Computed values

DFT (PBEsol) gives hexagonal FeGa2Si in P63/mmc (biaxially strained by -2.4% in the (0001) plane) a lowest optical phonon at the zone centre (negative if imaginary) of 106.8 cm⁻¹.
r2SCAN+D3(BJ)-ATM predicts that rhombohedral CsClF6 in R-3 (biaxially strained by +1.6% in the (0001) plane) has a lowest optical phonon at the zone centre (negative if imaginary) of 58.90 cm⁻¹, a mean electronic relative permittivity of 2.403, a long-wavelength refractive index (mean over directions) of 1.550 and a birefringence (extraordinary less ordinary index) of 0.021.
DFT (PBEsol) predicts that hexagonal TaVGe in P-62m has a lowest optical phonon at the zone centre (negative if imaginary) of 95.29 cm⁻¹.
DFT (r2SCAN) gives BaHgSbH in P4/nmm (on the lattice of BaHgAsH) a lowest optical phonon at the zone centre (negative if imaginary) of 33.01 cm⁻¹.
r2SCAN+D3(BJ)-ATM predicts that monoclinic KLaTi2O6 in C2/m has a lowest optical phonon at the zone centre (negative if imaginary) of 34.57 cm⁻¹, a mean electronic relative permittivity of 3.497 and a long-wavelength refractive index (mean over directions) of 1.870.
rVV10 predicts that trigonal Tl3Ga3S3Te2Se in P31m has a lowest optical phonon at the zone centre (negative if imaginary) of 35.49 cm⁻¹.
MACE-MPA-0 (machine-learned potential) gives tetragonal SrPdAuSi2 in I-4m2 (uniaxial [110] strain of +1.2%) a lowest optical phonon at the zone centre (negative if imaginary) of 54.84 cm⁻¹.
rVV10 gives tetradymite Bi2Te2S (uniaxial [11-20] strain of -1%) a lowest optical phonon at the zone centre (negative if imaginary) of 35.35 cm⁻¹.